phosphosilicate glass (P/Si molar ratio 0.125, simulated as Si32P4O74), one NO molecule, at one cell's bottleneck, in a ring of 6 Si, 2 P and 8 O atoms, centred 1.5 Å from the nearest atom of the undisturbed glass, closest contact N to O 2.16 Å by PBE0-D3(BJ) on r²SCAN+rVV10 geometries (remark: not checked against measurements; the glass is a bond-switching model; the search can miss sites where the gas takes an electron or reacts) → gas permeation barrier, taken as the maximum insertion energy along the easiest path through the glass with respect to the free gas 1.01 eV, Ea for diffusion (highest transition state on the easiest route through the glass vs. the most stable site) 1.24 eV
amorphous GeS2, one HF molecule by r²SCAN+rVV10 (remark: not checked against measurements; a learned potential made the glass) → median activation energy of permeability for 5 model cells (peak of the lowest-barrier path across the glass, gas-phase reference) -0.11 eV, permeation barrier including zero-point energy, from the gas phase to the top of the easiest path through the glass (median over 5 cells) -0.06 eV, migration barrier from the lowest-energy site to the highest saddle point on the most favorable path through the glass, median across 5 simulation cells 0.39 eV, median ZPE-corrected diffusion barrier over 5 cells, from the most stable site to the highest point of the easiest path through the amorphous network 0.38 eV
amorphous-phase Sc2O3, one He atom by r²SCAN+rVV10 (remark: not checked against measurements; a learned potential made the glass; in some cells a lower path may be missing) → median activation energy of permeability for 5 model cells (peak of the lowest-barrier path across the glass, gas-phase reference) 1.69 eV, permeation barrier including zero-point energy, from the gas phase to the top of the easiest path through the glass (median over 5 cells) 1.77 eV, migration barrier from the lowest-energy site to the highest saddle point on the most favorable path through the glass, median across 5 simulation cells 1.18 eV, median ZPE-corrected diffusion barrier over 5 cells, from the most stable site to the highest point of the easiest path through the amorphous network 1.19 eV
amorphous SiO2 with one OH group to six Si (modelled as Si36O75H6), one NO molecule by r²SCAN+rVV10 (remark: not checked against measurements; the glass is a bond-switching model; the search can miss sites where the gas takes an electron or reacts; in some cells the top is approximate, as no saddle converged, or what the saddle joins is unconfirmed) → median activation energy of permeability for 5 model cells (peak of the lowest-barrier path across the glass, gas-phase reference) 0.47 eV, permeation barrier including zero-point energy, from the gas phase to the top of the easiest path through the glass (median over 5 cells) 0.51 eV, migration barrier from the lowest-energy site to the highest saddle point on the most favorable path through the glass, median across 5 simulation cells 0.83 eV, median ZPE-corrected diffusion barrier over 5 cells, from the most stable site to the highest point of the easiest path through the amorphous network 0.84 eV
amorphous-phase Nb2O5, one H2O molecule, at one cell's bottleneck, in a ring of 8 Nb and 8 O atoms, centred 2.13 Å from the nearest atom of the undisturbed glass, closest contact H to O 1.68 Å by PBE0-D3(BJ) on r²SCAN+rVV10 geometries (remark: not checked against measurements; a learned potential made the glass; for the intact gas, which may also react with the glass; the energy may include a settling of the glass; a lower path may be missing) → gas permeation barrier, taken as the maximum insertion energy along the easiest path through the glass with respect to the free gas 0.20 eV, Ea for diffusion (highest transition state on the easiest route through the glass vs. the most stable site) 1.63 eV
amorphous-phase La2Si2O7, one H2O molecule by PBE0-D3(BJ) on r²SCAN+rVV10 geometries (remark: not checked against measurements; a learned potential made the glass; for the intact gas, which may also react with the glass; in some cells what the saddle joins is unconfirmed, or the barrier is only a lower bound for its path, or a lower path may be missing) → median activation energy of permeability for 5 model cells (peak of the lowest-barrier path across the glass, gas-phase reference) 0.79 eV
low-k organosilicate glass (SiCOH) with a 1:1 CH3:Si ratio (Si22C22O33H66 supercell), one Cl2 molecule by r²SCAN+rVV10 (remark: not checked against measurements; the glass is a bond-switching model; for the intact gas, which may also react with the glass; in some cells what the saddle joins is unconfirmed, or the barrier is only a lower bound for its path, or a lower path may be missing, or one of the path's saddles is unconfirmed, so the barrier may be too low, or the top is approximate, as no saddle converged) → median activation energy of permeability for 5 model cells (peak of the lowest-barrier path across the glass, gas-phase reference) 0.35 eV, permeation barrier including zero-point energy, from the gas phase to the top of the easiest path through the glass (median over 5 cells) 0.38 eV, migration barrier from the lowest-energy site to the highest saddle point on the most favorable path through the glass, median across 5 simulation cells 0.85 eV, median ZPE-corrected diffusion barrier over 5 cells, from the most stable site to the highest point of the easiest path through the amorphous network 0.86 eV